Computed values

## wurtzite GaN (P6₃mc), calcium-boron pair (Ca_Ga–B_Ga), charge 0, Cs symmetry, local vibrational mode: the highest of 9, mainly a stretch of N-B
DFT-r2SCAN results
Δω_harm (¹¹B→¹⁰B at defect B): 34.2 cm⁻¹
change in harmonic vibrational frequency upon ¹⁵N labeling of one ¹⁴N located 1.44 Å from the B of the defect: -13.4 cm⁻¹

## fluorinated monoclinic HfO₂(1̄11) surface (18.3 F/nm²), surface F atom (bonded to Hf, and to Ti of the adsorbate; level with the adsorbate-free surface's top heavy atom; one of 2 alike) beside intact adsorbed TiCl4, coverage 0.76 per nm²
PBEsol ΔSCF on r2SCAN+rVV10 geometries results
remark: its lab check passed, but had no case like this; the surface is metastable, as it has a lower form; partly dissociated, with a bond stretched by over 18%; a bond of the surface opens
EB(F 1s) (adsorbate-free surface E_vac = 0, calibrated to one experimental line): 691.87 eV

## Si3≡Si• dangling bond near the HfO₂/Si(001) interface, 0.7 Å into the Si from interface 2, the lower (001) face of Si against HfO2, total charge 0, reaction: among the atoms of Si-H + HCl, a step that breaks Si-H, O-H and Hf-Cl and forms Si-Cl, Hf-Cl, Hf-H and H-H
RPBE + transition-state theory with a kT/h prefactor results
remark: one path at one site in one model; a more direct path may be much lower; not checked against measurements
log10 of the zero-point-energy-corrected forward reaction frequency in Hz (s⁻¹) at 125 °C: -3.1
log10 of the zero-point-energy-corrected forward reaction frequency in Hz (s⁻¹) at 400 °C: 3.7
common logarithm of the zero-point-corrected back-reaction rate in s⁻¹ at 125 °C: -5.6
common logarithm of the zero-point-corrected back-reaction rate in s⁻¹ at 400 °C: 2.2

## amorphous InGaZnO₄ with 6.9 OH/nm², band of the bend of OH bonded to In and Zr (the lower in wavenumber of 2 such; one mode per cell) at the reacting site before the step O-ZrCl3* + H2O → O-ZrCl2(OH)* + HCl (earlier: ZrCl4 binds at O-H and loses Cl as HCl), 1.2 nm² cell
r2SCAN+rVV10 results
remark: such values missed their lab check in r2SCAN+rVV10; one small patch, and a learned potential made the glass; other bonds also changed, which the equation doesn't show
ν̃_harm: 1015 cm⁻¹
harmonic vibrational frequency upon H-to-D isotopic substitution: 737 cm⁻¹

## Ta(CH₃)₃Cl₂ adsorbed on Ta-precovered (17.9 nm⁻²) Al-terminated Al₃Ta(110), 1.4 nm² cell
rev-vdW-DF2 results
remark: it may split as it lands
shortest bond from adsorbate Ta to surface Ta: 2.73 Å
d(C_ads–Ta_surf), shortest: 2.30 Å
d(H_ads–Ta_surf), shortest: 2.04 Å
d(Cl_ads–Ta_surf), shortest: 2.48 Å
longest intra-adsorbate Ta-C bond length: 2.52 Å
Ta–H bond length in the adsorbate: 2.16 Å

## C_Si + F near the 4H-SiC/SiO₂ interface (polar faces), 5.8 Å into the 4H-SiC from interface 1, the Si face, (0001), of 4H-SiC against SiO2
TASK results
remark: one site in one model; a metastable level in HSE06; the same calculation in HSE06 missed its lab check
Et − Ev (+1/0), 4H-SiC: 1.72 eV
Et − Ev (0/-1), 4H-SiC: 1.29 eV

## diffusion of the pair of substitutional As and a vacancy on Si sites along the Σ11 (113)[1-10] symmetric tilt grain boundary in fluorite CoSi2
RPBE results
remark: not checked against measurements; a lower path may exist
Em along [11̄0]: 1.85 eV
Em along [332̄]: 2.23 eV
minimum migration barrier over directions, relative to the bulk value: 0.20 eV
migration barrier in the easiest direction minus the bulk's, plus the segregation energy: -1.36 eV

## B-Nb2O5 (C2/c), Pt on Nb's site
DFT-HSE06 results
FWHM at room temperature of the luminescence from electron capture by a centre of charge 0: 0.71 eV

## amorphous In-Zn-O with In:Zn = 1:2, O atom (bonded to 1 In and 3 Zn; 4.00 Å from the defect) at interstitial H (charge +1; as a hydroxyl; nearest metals Zn at 2.4 Å, Zn at 2.5 Å, In at 2.7 Å, In at 2.7 Å and Zn at 3.0 Å)
HSE06 on r2SCAN geometries results
remark: such values missed their lab check; a learned potential made the glass
nuclear quadrupole coupling constant C_Q of ¹⁷O: -1.47 MHz

## amorphous In-Ga oxide (In:Ga = 1:1), O atom (bonded to 1 In and 3 Ga; 2.51 Å from the defect) at an O vacancy holding two H (charge 0; as two H on metals; the missing O was bonded to 2 In and 2 Ga; nearest metals Ga at 2.2 Å, Ga at 2.2 Å, In at 2.3 Å, In at 2.8 Å and In at 3.4 Å)
DFT-r2SCAN results
remark: not checked against measurements; a learned potential made the glass; with the core hole its sign may differ
O 1s XPS binding energy shift (initial-state approximation) referenced to the mean of all O sites in the defect-free film: 0.73 eV
initial-state ΔBE(O 1s) vs. the same atom without the defect: 0.09 eV

## hydroxylated m-ZrO₂(1̄11) at a bridging OH coverage of 4.5 nm⁻², Zr atom (in C5H5Zr; bonded to 5 C, and to 3 O of the surface) of the adsorbed product of the step O-H* + (O)2Zr(C5H5)(NMe2)* → (O)3Zr(C5H5)* + HNMe2 (earlier: ZrCp(NMe2)3 binds at O-H and loses NMe2 as HNMe2, then the grafted group loses NMe2 as HNMe2 to another O-H), coverage 0.75 per nm²
r2SCAN ΔSCF on r2SCAN+rVV10 geometries results
remark: its lab check passed, but had no case like this; the product may have lower forms; less sure for a transition metal in a compound
Zr 3d5/2 BE shift from the substrate signal: -0.23 eV
initial-state Zr 3d5/2 chemical shift referenced to the substrate signal: -0.31 eV
ΔBE_final(Zr 3d5/2) vs. substrate peak: 0.08 eV

## parallel bilayer GaSe at the midpoint of the sliding path from AbbA BccB to AbbA CaaC, under a vertical pressure of 1 GPa, sites lettered from the bottom, anions in capitals
r2SCAN+rVV10 results
remark: not checked against measurements
relative energy (enthalpy) with respect to AbbA BccB stacking: 22.28 meV per unit cell
distance from the top atomic plane of the lower layer to the bottom atomic plane of the upper layer: 3.236 Å